When an O atom (neighbours Ga at 1.84 Å (which has 4 O), In at 2.09 Å (5 O), In at 2.13 Å (4 O); 2.38 Å from the defect) at an O vacancy (charge +1; the missing O was bonded to 2 In, 1 Ga and 1 Zn; nearest metals In at 1.8 Å, In at 2.1 Å, Ga at 2.1 Å, Zn at 2.7 Å and In at 3.1 Å) in InGaZnO₄ in the amorphous phase is calculated with r²SCAN (remark: a learned potential made the glass), the net s spin on the atom (in its PAW sphere) is 0.008 electrons and the net p spin on the atom (in its PAW sphere) is 0.077 electrons.
When Co(EtCp)2 adsorbed on Al/Co-terminated CoAl(110) is calculated with detailed balance with unit sticking on optB88-vdW//rev-vdW-DF2 (remark: the same calculation in rev-vdW-DF2 missed its lab check on binding energies), the log10 of the desorption rate constant in s⁻¹ (200 °C) is 2.2, the log10 of the desorption rate constant in s⁻¹ (300 °C) is 5.2 and the log10 of the desorption rate constant in s⁻¹ (400 °C) is 7.3.